Computed values

crystal	symmetry	case	method	remark	result
Al$_4$TiO$_8$	C2/m	substitutional Ge on the Al site ($\mathrm{Ge_{Al}}$) (4-fold site), site fraction 1/12	PBEsol	-	net spin magnetization integrated over the cell 1 μ_B; max. atomic spin moment m$_s$ 0.316 μ_B
Mo$_2$SSe$_2$Te	Cm	-	LDA	-	hole effective mass m$_h$* harmonically averaged over directions 1.125 m_e
Gd$_2$Au$_2$Sn(100) surface	P4/mbm	thickness t = 3.9 Å	LDA+U	-	net magnetic moment μ 2.94 μB per atom
β-TeI	C2/m	sheet, 2 layers	LDA	-	ionization potential (IP) 5.67 eV
Ge$_7$Si$_2$C$_3$	Cm	neutral Ge vacancy ($\mathrm{V_{Ge}}$) (site 1 of 7), supercell size: 36 atoms, reference: pure elements	GAM	doubtful: it includes the strain energy of another functional's geometry	energy of formation 0.18 eV
Ta2V6Pd	Immm	-	PET-OMat-S (machine-learned potential)	-	E$_{form}$ -0.06 eV/atom
LiSr$_2$Fe$_2$N$_3$	C2/c	-	PBEsol+DMFT	-	highest long-lived on-site d-electron moment in the paramagnetic (PM) phase 2.160 μ_B; maximum instantaneous local moment of a d shell 2.529 μ_B
Au$_2$AgSn	P4/mmm	-	r2SCAN+SOC	-	DOS within ~0.4 eV of E$_F$ 0.294 states/eV per atom
yttrium tantalate (YTaO$_4$)	Pmn2$_1$	neutral Y vacancy ($\mathrm{V_{Y}}$), supercell size: 24 atoms, reference: pure elements	MACE-MPA-0+D3(BJ) (machine-learned potential)	-	energy of formation 13.05 eV
ZrCoSi	Pnma	(100) surface, 6.4 Å film	PBEsol	-	computed energy gap 0.00 eV
Y$_3$Pt$_2$Zn$_9$	C2/m	neutral Pt antisite on the Zn site ($\mathrm{Pt_{Zn}}$) (5-fold site), supercell size: 28 atoms, reference: pure elements	PBEsol	doubtful: it relaxed to a cell whose proportions differ from the given one's by over 8%	energy of formation -1.00 eV
Ag$_{12}$AlGa$_5$	P-62m	-	PET-OMat-S (machine-learned potential)	-	elastic-constant Debye temperature T$_D$ 232.6 K